{"formula": "ordered AgInSe₀.₅S₁.₅", "sg": "C2", "xc": "r2SCAN+rVV10", "shear modulus [GPa]": 13.0, "Young's modulus [GPa]": 36.3, "Poisson ratio": 0.40, "density [g/cm³]": 5.15, "hydrostatic bulk modulus [GPa]": 58.0, "universal anisotropy index": 1.2}
{"formula": "CaY₃Se₄", "sg": "I4/mmm", "xc": "DFT (r2SCAN)", "shear modulus [GPa]": 41.3, "Young's modulus [GPa]": 105, "Poisson ratio": 0.27, "density [g/cm³]": 5.34, "hydrostatic bulk modulus [GPa]": 76.1, "universal anisotropy index": 1.9}
{"formula": "ZrNi₂Pt", "sg": "Cmcm", "xc": "DFT (r2SCAN)", "shear modulus [GPa]": 80.4, "Young's modulus [GPa]": 213, "Poisson ratio": 0.33, "density [g/cm³]": 11.9, "hydrostatic bulk modulus [GPa]": 204, "universal anisotropy index": 0.26}
{"formula": "Ga₃O₃(AsO₄)", "sg": "R3m", "xc": "DFT (r2SCAN)", "shear modulus [GPa]": 66.2, "Young's modulus [GPa]": 175, "Poisson ratio": 0.32, "density [g/cm³]": 5.18, "hydrostatic bulk modulus [GPa]": 159, "universal anisotropy index": 0.06}
{"formula": "YRuSi₂", "sg": "P2₁/m", "xc": "DFT (r2SCAN)", "shear modulus [GPa]": 65.1, "Young's modulus [GPa]": 169, "Poisson ratio": 0.30, "density [g/cm³]": 5.79, "hydrostatic bulk modulus [GPa]": 139, "universal anisotropy index": 0.78}
{"formula": "Rb5SiAs3", "sg": "Pnma", "xc": "r2SCAN+rVV10", "shear modulus [GPa]": 9.9, "Young's modulus [GPa]": 25.5, "Poisson ratio": 0.28, "density [g/cm³]": 3.71, "hydrostatic bulk modulus [GPa]": 19.1, "universal anisotropy index": 0.20}
{"formula": "Ba6TeS4", "sg": "Cmcm", "xc": "r2SCAN+rVV10", "shear modulus [GPa]": 17.9, "Young's modulus [GPa]": 46.1, "Poisson ratio": 0.29, "density [g/cm³]": 4.54, "hydrostatic bulk modulus [GPa]": 36.5, "universal anisotropy index": 0.62}
{"formula": "Sr₂AuO₃", "sg": "Immm", "xc": "DFT (r2SCAN)", "shear modulus [GPa]": 44.9, "Young's modulus [GPa]": 117, "Poisson ratio": 0.30, "density [g/cm³]": 7.27, "hydrostatic bulk modulus [GPa]": 88.6, "universal anisotropy index": 2.0}
{"formula": "MgPt2Al2", "sg": "Pmmn", "xc": "DFT (r2SCAN)", "shear modulus [GPa]": 35.9, "Young's modulus [GPa]": 98.8, "Poisson ratio": 0.37, "density [g/cm³]": 9.39, "hydrostatic bulk modulus [GPa]": 131, "universal anisotropy index": 2.1}
{"formula": "Ti3CoC", "sg": "Cmcm", "xc": "DFT (r2SCAN)", "shear modulus [GPa]": 90.6, "Young's modulus [GPa]": 231, "Poisson ratio": 0.27, "density [g/cm³]": 5.45, "hydrostatic bulk modulus [GPa]": 170, "universal anisotropy index": 0.15}
{"formula": "U₂Ir₂In", "sg": "P4/mbm", "xc": "DFT (r2SCAN)", "shear modulus [GPa]": 42.4, "Young's modulus [GPa]": 115, "Poisson ratio": 0.36, "density [g/cm³]": 15.3, "hydrostatic bulk modulus [GPa]": 136, "universal anisotropy index": 0.20}
{"formula": "ordered AlSb₀.₁₂₅As₀.₈₇₅", "sg": "F-43m", "xc": "DFT (r2SCAN)", "shear modulus [GPa]": 42.9, "Young's modulus [GPa]": 107, "Poisson ratio": 0.25, "density [g/cm³]": 3.78, "hydrostatic bulk modulus [GPa]": 72.3, "universal anisotropy index": 0.49}
{"formula": "Mg₈Sn₂Si", "sg": "C2/m", "xc": "DFT (r2SCAN)", "shear modulus [GPa]": 13.0, "Young's modulus [GPa]": 35.2, "Poisson ratio": 0.35, "density [g/cm³]": 3.02, "hydrostatic bulk modulus [GPa]": 33.7, "universal anisotropy index": 9.2}
{"formula": "In₅Se₆", "sg": "C2/m", "xc": "r2SCAN+rVV10", "shear modulus [GPa]": 26.6, "Young's modulus [GPa]": 68.0, "Poisson ratio": 0.28, "density [g/cm³]": 6.29, "hydrostatic bulk modulus [GPa]": 50.5, "universal anisotropy index": 0.29}
{"formula": "Ti2Ta2Ir", "sg": "I4/mmm", "xc": "DFT (r2SCAN)", "shear modulus [GPa]": 53.7, "Young's modulus [GPa]": 147, "Poisson ratio": 0.37, "density [g/cm³]": 13.2, "hydrostatic bulk modulus [GPa]": 193, "universal anisotropy index": 3.5}
{"formula": "Y3MnAl3Si2", "sg": "P-62m", "xc": "DFT (r2SCAN)", "shear modulus [GPa]": 70.7, "Young's modulus [GPa]": 168, "Poisson ratio": 0.19, "density [g/cm³]": 4.35, "hydrostatic bulk modulus [GPa]": 89.6, "universal anisotropy index": 0.36}
{"formula": "RbTaI₆", "sg": "F-43m", "xc": "r2SCAN+rVV10", "shear modulus [GPa]": 4.9, "Young's modulus [GPa]": 12.9, "Poisson ratio": 0.32, "density [g/cm³]": 4.73, "hydrostatic bulk modulus [GPa]": 11.7, "universal anisotropy index": 1.7}
{"formula": "Cu₂MnS₃", "sg": "Fdd2", "xc": "DFT (r2SCAN)", "shear modulus [GPa]": 18.7, "Young's modulus [GPa]": 52.0, "Poisson ratio": 0.39, "density [g/cm³]": 4.23, "hydrostatic bulk modulus [GPa]": 76.8, "universal anisotropy index": 1.0}
{"formula": "Sc₂PtCuGa₄", "sg": "Amm2", "xc": "DFT (r2SCAN)", "shear modulus [GPa]": 67.3, "Young's modulus [GPa]": 170, "Poisson ratio": 0.26, "density [g/cm³]": 7.97, "hydrostatic bulk modulus [GPa]": 120, "universal anisotropy index": 0.50}
{"formula": "Tm2Au2In", "sg": "P4/mbm", "xc": "DFT (r2SCAN)", "shear modulus [GPa]": 39.7, "Young's modulus [GPa]": 105, "Poisson ratio": 0.32, "density [g/cm³]": 12.6, "hydrostatic bulk modulus [GPa]": 95.7, "universal anisotropy index": 0.42}
{"formula": "ZnGa₅O₈", "sg": "F-43m", "xc": "DFT (r2SCAN)", "shear modulus [GPa]": 70.8, "Young's modulus [GPa]": 189, "Poisson ratio": 0.33, "density [g/cm³]": 6.06, "hydrostatic bulk modulus [GPa]": 189, "universal anisotropy index": 0.24}
{"formula": "ordered Hf₀.₅Zr₀.₅As", "sg": "P-3m1", "xc": "DFT (r2SCAN)", "shear modulus [GPa]": 71.4, "Young's modulus [GPa]": 181, "Poisson ratio": 0.27, "density [g/cm³]": 8.65, "hydrostatic bulk modulus [GPa]": 130, "universal anisotropy index": 0.93}
{"formula": "Ti₂TaSn", "sg": "Cmcm", "xc": "DFT (r2SCAN)", "shear modulus [GPa]": 64.3, "Young's modulus [GPa]": 168, "Poisson ratio": 0.31, "density [g/cm³]": 9.17, "hydrostatic bulk modulus [GPa]": 144, "universal anisotropy index": 0.24}
{"formula": "HfPdGe", "sg": "P2₁/m", "xc": "DFT (r2SCAN)", "shear modulus [GPa]": 82.6, "Young's modulus [GPa]": 213, "Poisson ratio": 0.29, "density [g/cm³]": 11.8, "hydrostatic bulk modulus [GPa]": 169, "universal anisotropy index": 0.11}